{"formula": "NiF2", "sg": "Cmmm", "case": "Fe dopant on a Ni site, 1-in-8 replacement", "xc": "r2SCAN meta-GGA", "total spin magnetic moment of the cell [μB]": 2.003, "maximum spin magnetic moment on a single atom [μB]": 3.695}
{"formula": "KGeH3", "sg": "P21/m", "case": "Sb substituting for Ge, 1 in 6", "xc": "DFT-LDA", "remark": "doubtful: the moment doesn't fit the electron count, so bands are partly filled on this k-mesh", "total spin magnetic moment of the cell [μB]": 0.753, "maximum spin magnetic moment on a single atom [μB]": 0.240}
{"formula": "MgSc2MoO6", "sg": "R3", "case": "neutral Sc antisite on the Mo site, supercell size: 40 atoms", "xc": "r2SCAN meta-GGA", "total spin magnetic moment of the cell [μB]": 5, "maximum spin magnetic moment on a single atom [μB]": 0.971}
{"formula": "rock-salt PbSe", "sg": "Fm-3m", "case": "Ti dopant on a Pb site, 1-in-16 replacement", "xc": "optB88-vdW", "remark": "doubtful", "total spin magnetic moment of the cell [μB]": 0.000, "maximum spin magnetic moment on a single atom [μB]": 0.004}